Calculated properties

Formula & Symmetry & Method & Remark & Result \\
\hline
Tc3La2O9 & Imma, #74 & HSE & - & maximum on-site magnetic moment 1.61 Bohr magnetons; saturation magnetization 0.00 T; energy gain of the FM state over the most stable alternative spin configuration -293 meV per magnetic atom \\
Co2LuCaC2 & P-4m2, #115 & r²SCAN & - & maximum on-site magnetic moment 1.45 Bohr magnetons; saturation magnetization 0.00 T; modulus of the electron spin polarization P(E_F) 0.00 %; energy gain of the FM state over the most stable alternative spin configuration -59.4 meV per magnetic atom \\
Y9C & P6_3/mmc, #194 & r²SCAN & the magnetic order is undecided & maximum on-site magnetic moment 0.39 Bohr magnetons; saturation magnetization 0.00 T; modulus of the electron spin polarization P(E_F) 0.00 %; energy gain of the FM state over the most stable alternative spin configuration -3 meV per magnetic atom \\
Cr3NiO6 & P-1, #2 & r2SCAN+U & - & maximum on-site magnetic moment 2.38 Bohr magnetons; energy gain of the FM state over the most stable alternative spin configuration -21 meV per magnetic atom \\
Y8Si & P-62m, #189 & r²SCAN & - & maximum on-site magnetic moment 0.08 Bohr magnetons; saturation magnetization 0.00 T; modulus of the electron spin polarization P(E_F) 0.00 %; energy gain of the FM state over the most stable alternative spin configuration -7 meV per magnetic atom \\
Lu2VO5 & C2/c & r2SCAN+U & the magnetic order is undecided & maximum on-site magnetic moment 0.71 Bohr magnetons; saturation magnetization 0.11 T; energy gain of the FM state over the most stable alternative spin configuration 0.0 meV per magnetic atom \\
Pd3B7O13Br & R3, #146 & r²SCAN & the magnetic order is undecided & maximum on-site magnetic moment 1.25 Bohr magnetons; saturation magnetization 0.15 T; energy gain of the FM state over the most stable alternative spin configuration -3.4 meV per magnetic atom \\
Nb5FeO14 & P1, #1 & r²SCAN & the magnetic order is undecided & maximum on-site magnetic moment 3.80 Bohr magnetons; saturation magnetization 0.07 T; energy gain of the FM state over the most stable alternative spin configuration -68 meV per magnetic atom \\